As6 In8 P1 Sb1 in Cm, no. 8 was studied in optB88-vdW, where its volume equals 30.4 Å³ per atom.

Within DFT-PBEsol, the (100) facet of B2 Co1 Ni1 in Pmn21, no. 31 (4.5 Å thick) is found to have a mean distance to the nearest neighbour of 1.915 Å, a distance between the film's outermost nuclei of 2.883 Å and a shortest distance between two atoms of 1.790 Å.

A neutral missing nitrogen atom (site 8 of 8) in N8 Ta1 W7 in Pm, no. 6 (32-atom host supercell) was studied in DFT-r2SCAN, where its mean outward shift of the defect site's first shell of neighbours equals -0.027 Å and its largest shift of a host atom equals 0.070 Å.

Cu1 Li1 S1 in P63/mmc, no. 194 was studied in revPBE+D3(BJ), where its calculated smallest direct gap equals 0.919 eV.

Within DFT-PBEsol, the (110) facet of Fe1 Ni2 Zn1 in Pmmm, no. 47 (4.1 Å thick) is found to have a work function of 4.79 eV.

Within DFT-r2SCAN, a fluorine-on-oxygen substitution (site 8 of 10) in Nb1 O10 Ta3 in Pm, no. 6 (x_F = 5%) (remark: doubtful) is found to have a net spin moment of the cell of 0.309 μB and a largest spin moment on one atom of 0.066 μB.

Within DFT-PBE, Ge substituting for P in BaAl2P2 in P63/mmc (1 in 12) is found to have a substitution energy of 1.51 eV.

Within DFT-PBEsol, Al substituting for Ti in Ba2TiPbO6 in P4mm (1 in 4) is found to have a lattice constant a of 5.775 Å, a lattice constant c of 4.284 Å, a mean distance from the doped site to its 5 nearest neighbours of 1.885 Å and a change in volume per atom of -0.470 %.

An isolated sheet of Mo1 S2 was studied in DFT-PBEsol, where its lattice constant a equals 3.140 Å, its mean distance to the nearest neighbour equals 2.391 Å, its height between the outermost atoms equals 3.119 Å and its mean distance from Mo to its 6 nearest neighbours equals 2.391 Å.

GaAl2As3 in Imm2 was studied in DFT-r2SCAN, where its calculated band gap equals 1.79 eV.

The (010) facet of Al1 B2 N3 in Cm, no. 8 (4.0 Å thick) was studied in DFT-PBE, where its electron affinity equals 4.18 eV.

Ti2InC MAX phase was studied in DFT-PBEsol, where its lattice constant a equals 3.108 Å, its lattice constant c equals 14.03 Å, its density equals 6.300 g/cm³, its mean distance to the nearest neighbour equals 2.330 Å and its shortest distance between two atoms equals 2.106 Å. Experimentally, it has a = 3.13, c = 14.06 Å (MAX phase) and a density of 6.2 g/cm³ (theoretical density from lattice parameters).

Ba2 Ca2 O8 Ru1 Ti1 in Amm2, no. 38 was studied in DFT-HSE06, where its largest spin moment on one atom equals 1.138 μB.

Within DFT-PBEsol, the (110) facet of Cu1 Ni2 Zn3 in P4/mmm, no. 123 (5.7 Å thick) is found to have a surface energy of 1.72 J/m².

The (11-20) facet of C2 Nb1 Zr1 in R-3m, no. 166 (9.7 Å thick) was studied in DFT-PBE, where its density of states within about 0.2 eV of the Fermi level equals 0.386 states/eV per atom.

Within DFT (LDA), a neutral Sb vacancy in TiSb2 in I4/mcm (24-atom cell) is found to have a density of states within about 0.4 eV of the Fermi level of 0.631 states/eV per atom.

Ti3Nb3Al2C4 in P-3m1 was studied in PET-OMat-S (machine-learned potential), where its bulk modulus equals 171 GPa.

Within DFT-PBE, the (010) surface of ZrTa3C4 in P21/m (6.4 Å film) is found to have a mean distance to the nearest neighbour of 2.122 Å, a distance between the film's outermost nuclei of 4.828 Å and a shortest distance between two atoms of 2.050 Å.

A neutral oxygen interstitial defect in Hf1 Si4 Ti1 Zr2 in Pm, no. 6 (32-atom host supercell) was studied in DFT-r2SCAN, where its density of states within about 0.4 eV of the Fermi level equals 0.355 states/eV per atom.

Within SevenNet-0 (machine-learned potential), La1 Ni2 Si2 in I4/mmm, no. 139 is found to have a formation energy of -0.81 eV per atom.

CuInSe2 in P-4m2 was studied in B3LYP, where its calculated widest gap near the Fermi level equals 0.937 eV and its calculated gap between filled and empty levels equals 0.937 eV. Experimentally, CuInSe2 (phase not stated) has a band gap of 1.04 eV (bulk material).

A neutral Pt vacancy (site 1 of 4) in ZrMoPt4Si6 in Pm (24-atom cell) was studied in DFT (LDA), where its density of states within about 0.4 eV of the Fermi level equals 0.319 states/eV per atom.

The (110) surface of zinc-blende MgSe in F-43m (8.4 Å film) was studied in rSCAN, where its electron affinity equals 3.22 eV.

GeSnO4 in Pmn21 was studied in MACE-MPA-0+D3(BJ) (machine-learned potential), where its volume equals 11.0 Å³ per atom.